Y3Te2Se (C2/m, no. 12) | PBEsol | density 6.30 g/cm³ | energy above competing phases 48 meV/atom | states at Fermi level 0.40 per eV per atom
ordered YTe0.5Se0.5 (R3m, no. 160) | r2SCAN | bulk modulus 70 GPa
Ti2N(130) surface (Cmcm, no. 63) | r2SCAN | surface energy 1.9 J/m2
Hg2SeS (P3121) | r2SCAN | density 7.97 g/cm³ | energy above competing phases 4 meV/atom | cohesive energy 1.85 eV/atom
GaTaO3 (C2/m, no. 12) | r2SCAN | magnetic moment 0.0 μB/atom
Pb15CuZr16O48 (P1, no. 1) | r2SCAN | bulk modulus 111 GPa
Y2IrGe (P21/m, no. 11) | r2SCAN | volume 22 Å³/atom
CuHg12Cd11O24(010) surface (C2/m, no. 12) | r2SCAN | surface energy 0.7 J/m2
BeGeN2 (Pna21, no. 33), V_Be[0] defect | r2SCAN | change of the net moment by a vacancy 2 μB
Sr3TlN (C2/m, no. 12) | r2SCAN | bulk modulus 26 GPa
Rh2Pd3 (R-3m, no. 166) | r2SCAN | bulk modulus 212 GPa
NH4(HF)3F (R3c, no. 161) | HSE06 | calculated least direct gap 9.86 eV
Ca5Ni17Ge8 (Amm2) | r2SCAN | spin polarisation of the current, negative for the minority spin 0.00 % | lowest plasma frequency of any direction 1.50 eV | highest plasma frequency of any direction 3.23 eV | resistivity times mean free path 22.5 10⁻¹⁶ Ω m² | resistivity times mean free path, along the best axis 12.9 10⁻¹⁶ Ω m² | resistivity times mean free path, along the worst axis 52.6 10⁻¹⁶ Ω m²
MnP-type CoAs | r2SCAN | shear modulus 87 GPa | Young's modulus 220 GPa
SrNbO3 (Pnma), neutral O vacancy | r2SCAN | change of the net moment by a vacancy 0.00 μB
BaGa2Te2Se2(113) surface (Cccm, no. 66) | r²SCAN+rVV10 | surface energy 0.4 J/m2